DFT results

Formula & Space group & Functional & Remark & Magnetic moment [μ_B/atom] \\
\hline
Cu$_2$InBSe$_4$ & I-4 & r2SCAN meta-GGA & - & 0.00 \\
praseodymium tungsten carbide (Pr$_2$WC$_2$) & P4$_2$/mnm & r2SCAN meta-GGA & 4f moments left out & 0.00 \\
Pd(HF2)F4 & C2/c & r2SCAN meta-GGA & the magnetic order is undecided & 0.00 \\
Bi$_3$O$_2$S$_3$ & C2/m & r2SCAN meta-GGA & - & 0.00 \\
magnesium tungsten oxide (Mg$_2$WO$_5$) & Cmcm & r2SCAN meta-GGA & - & 0.00 \\
Fe$_3$O$_2$(O$_2$)$_3$ & R-3m & HSE06 hybrid DFT & - & 0.55 \\
zirconium aluminum nitride (Zr$_4$AlN$_2$) & P6$_3$/mmc & DFT (PBEsol) & the magnetic order is undecided & 0.07 \\
V-Rh compound V$_7$Rh & Im-3m & r2SCAN meta-GGA & - & 0.00 \\
AgGaTeS & Cc & r²SCAN+rVV10 & - & 0.00 \\
potassium nickel arsenide (K$_2$Ni$_{12}$As$_7$) & P-6 & r2SCAN meta-GGA & - & 0.00 \\
yttrium nickel germanide (Y$_2$NiGe$_6$) & Amm2 & r2SCAN meta-GGA & - & 0.00 \\
La-Cu-In compound LaCu$_2$In$_2$ & P4/nmm & r²SCAN+rVV10 & - & 0.00 \\
sodium niobium oxide (NaNbO$_3$) & R-3c & B3LYP & - & 0.00 \\
Ho6OsO12 & R-3 & r2SCAN meta-GGA & 4f moments left out; the magnetic order is undecided & 0.11 \\
Ti-Ta-Os compound Ti$_4$TaOs & P3m1 & r2SCAN meta-GGA & - & 0.03 \\
barium scandium oxide (Ba$_2$Sc$_2$O$_5$) & Ima2 & HSE06 hybrid DFT & - & 0.00 \\
titanium tin oxide (Ti$_5$Sn$_3$O) & P6$_3$/mcm & r2SCAN meta-GGA & - & 0.00 \\
nickel silicide (Ni$_5$Si$_3$) & P6$_3$/mcm & r2SCAN meta-GGA & - & 0.00 \\
CsMgPdF5 & Imma & PBE0 & - & 0.00 \\
Pb3CrO6 & Cmc21 & r2SCAN meta-GGA & - & 0.00 \\
AuPO4 & C2/c & r²SCAN+rVV10 & - & 0.00 \\
BaAgSeF & P4/nmm & rev-vdW-DF2 & - & 0.00 \\
Pd-Hg-In compound Pd$_5$Hg$_2$In & I4/mmm & r2SCAN meta-GGA & - & 0.00 \\
Li-Au-In compound Li$_6$Au$_3$In & P2$_1$/m & r2SCAN meta-GGA & - & 0.00 \\
potassium tetrabromoindate (KInBr$_4$) & Pnna & HSE06 hybrid DFT & - & 0.00 \\
Ca-Rh-Bi compound Ca$_3$Rh$_2$Bi$_3$ & Cmcm & r2SCAN meta-GGA & - & 0.00 \\
inverse spinel zinc orthostannate & P4$_1$22 & r2SCAN meta-GGA & - & 0.00 \\
terbium osmium boride (TbOsB$_2$) & Pnma & r2SCAN meta-GGA & 4f moments left out & 0.00 \\
Ti$_5$Si$_3$N & P6$_3$/mcm & r2SCAN meta-GGA & - & 0.00 \\
Ge$_5$Te$_6$ & R-3 & r2SCAN meta-GGA & - & 0.00 \\
double perovskite tricalcium tungstate & - & r²SCANh & - & 0.00 \\
La3Re2O10 & C2/m & r2SCAN meta-GGA & - & 0.00 \\